crystal & space group & theory & remark & mean electronic dielectric constant ε$_{∞}$ & lattice thermal conductivity at room temperature, averaged over x, y and z [W/m·K] & lattice contribution to the thermal conductivity normal to the c axis at room temperature [W/m·K] & κ$_{ph}$ ∥ c at room temperature [W/m·K] & orientation-averaged phonon thermal conductivity at room temperature for isotopically pure material [W/m·K] & direction-averaged n(0) \\
\hline
ordered Mg$_{0.75}$Zn$_{0.25}$Se & R$\bar{3}$m, rhombohedral & DFT (PBEsol) & doubtful & 7.821 & 1.395 & 1.383 & 1.418 & 1.406 & 2.797 \\